DFT results

compound; theory; remark; maximum zone-center phonon frequency (no LO-TO splitting) [cm⁻¹]
γ-cesium tin bromide; hybrid DFT (HSE06); without LO-TO splitting; 182